DFT results

Compound  System  Method  Remark  Result
loss of one O atom from adsorbed PFO to the Mo(110) surface, leaving PF* and O*  -  RPBE//rev-vdW-DF2  not checked against measurements  ΔE of reaction with adsorbates at infinite separation -1.46 eV
loss of one H atom from adsorbed CH3CH2CH2CH3 to the Ru(10-11) surface, leaving CH3CH2CH2CH2* and H*  -  optB88-vdW//rev-vdW-DF2  not checked against measurements  ΔE of reaction with adsorbates at infinite separation -0.26 eV
Si(100)(2×1)-F, one F atop each dimer atom  etch step (*Ge)2SiF2 → the surface without it + SiF2(g) (SiF2 leaving; once the site has reacted with 1 F2; Ge in place of three of the site's Si neighbours), 1.18 nm² cell  RPBE//r2SCAN+rVV10  r2SCAN+rVV10 missed its lab check on desorption  reaction energy with the separated products as the final state 1.50 eV; desorption energy of the volatile product -0.13 eV
amorphous SiO2 film surface with an areal OH density of 4.1/nm²  reaction O-H* + MoCl5 → O-MoCl4* + HCl at a full inhibitor layer of methanesulfonic acid (bound by MeSO3H + OH* → CH3SO3* + H2O; 3.4 per nm²), 1.45 nm² cell  optB88-vdW//r2SCAN+rVV10  not checked against measurements; one patch of a glass that a learned potential made; the slab has a lower form  reaction energy from the separated reactants to the adsorbed products 1.42 eV; overall reaction energy, separated reactants to separated products 1.02 eV
dissociation of adsorbed CH3OH into adsorbed CH3O and an adsorbed H atom on Al-terminated γ-TiAl(110)  -  RPBE//rev-vdW-DF2  not checked against measurements  ΔE of reaction with adsorbates at infinite separation -0.93 eV
dissociation of SiHF3* into SiF3* and H* on Si-terminated hexagonal MoSi2(10-11)  -  rev-vdW-DF2  not checked against measurements  ΔE of reaction with adsorbates at infinite separation -0.73 eV
H2* → 2 H* on Cu(111)  -  RPBE//rev-vdW-DF2  not checked against measurements  ΔE of reaction with adsorbates at infinite separation -0.19 eV
a-Si3N4 surface bearing 4.3 NH2 groups and 4.3 NH groups per nm²  reaction N-H* + Hf(NMe2)4 → N-Hf(NMe2)3* + HNMe2 (Hf(NMe2)4 = tetrakis(dimethylamido)hafnium) at a full inhibitor layer of HCOOH (bound by HCOOH + NH2* → CHO2* + NH3; 4.3 per nm²), less one molecule per cell,, 1.16 nm² cell  r2SCAN+rVV10  not checked against measurements; its edge-sharing tetrahedra may be unusually reactive; one patch of a glass that a learned potential made; the slab has a lower form  reaction energy from the separated reactants to the adsorbed products -1.12 eV
amorphous HfO2 film surface with an areal OH density of 6.7/nm²  reaction SnCl4 → SnCl3* + Cl*, 1.19 nm² cell  rev-vdW-DF2//r2SCAN+rVV10  not checked against measurements; one patch of a glass that a learned potential made  reaction energy from the separated reactants to the adsorbed products -1.36 eV